AuPdNiGa (space group Pmmm)
functional: r2SCAN
crystallographic density Dx: 12.64 g cm⁻³
average nearest-neighbor distance: 2.667 Å
a-axis length: 3.744 Å
b-axis length: 3.800 Å
c-axis length: 3.986 Å
mean Au-site bond distance (CN = 12): 2.718 Å

Hg5MgS3Se3 (space group P3m1)
functional: r2SCAN
crystallographic density Dx: 6.891 g cm⁻³
average nearest-neighbor distance: 2.577 Å
a-axis length: 4.262 Å
c-axis length: 20.84 Å
mean Mg-site bond distance (CN = 4): 2.548 Å